Simulation summary

crystal	system	method	remark	result
the gas-phase reaction Ag(OtBu) → Ag(OH) + Me2C=CH2	-	ωB97M(2)//ωB97M-V	not checked against measurements; the program warned about an electronic state	activation enthalpy at 298 K (one step) 223.4 kJ/mol
gas-phase reaction AlH(CH3)Cl → Al(CH2)Cl + H2	-	CCSD(T)//PBE0-D3(BJ)	the same calculation in ωB97M-V missed its lab check on main-group barriers	activation enthalpy at 298 K (one step) 304.0 kJ/mol
the gas-phase reaction Ni(Me-amd)2 → NiH(Me-amd) + CH3NC(CH3)NCH2	Me-amd: N,N'-dimethylacetamidinate	CCSD(T)//ωB97M-V	the same calculation in ωB97M-V missed its lab check on main-group barriers; the saddle lies below the separated products; a bond opens before this saddle, over an unknown barrier; the products need a change of spin	activation enthalpy at 298 K (one step) 124.8 kJ/mol
reaction of MoCl4 with N2H4 to form Mo(NH2NH)Cl3 and HCl in the gas phase	-	PW6B95-D3(BJ)//ωB97X-D3(BJ)	the same calculation in ωB97M-V missed its lab check on activation energies; the saddle lies below the separated products	activation enthalpy at 298 K (from separated reactants, triplet path) -20.3 kJ/mol
gas-phase protolysis Ir(C2H4)2Cp + CH3OH → Ir(C2H4)2(CH3O) + CpH	-	PW6B95-D3(BJ)//ωB97X-D3(BJ)	the same calculation in ωB97M-V missed its lab check on activation energies; the saddle lies below the separated products	activation enthalpy at 298 K (from separated reactants, singlet path) 124.0 kJ/mol
the gas-phase ligand exchange NbBr5 + Si2H6 → NbHBr4 + SiH3SiH2Br	-	PBE0-D3(BJ)//ωB97X-D3(BJ)	not checked against measurements	activation enthalpy at 298 K (from separated reactants, singlet path) 50.6 kJ/mol
the gas-phase reaction cyclo[C(CH3)(SiH3)CHCHCHCH] → cyclo[CH(CH3)CHCHCHCH] + SiH2	-	RPBE//ωB97M-V	the same calculation in ωB97M-V missed its lab check on main-group barriers	activation enthalpy at 298 K (one step) 239.4 kJ/mol
gas-phase protolysis Ru(EtCp)(dmpd) + CH3OH → Ru(CH3O)(EtCp) + Hdmpd	Hdmpd: 2,4-dimethyl-1,3-pentadiene, dmpd: 2,4-dimethylpentadienyl	PW6B95-D3(BJ)//ωB97X-D3(BJ)	the same calculation in ωB97M-V missed its lab check on activation energies; the saddle lies below the separated products	activation enthalpy at 298 K (from separated reactants, singlet path) 83.4 kJ/mol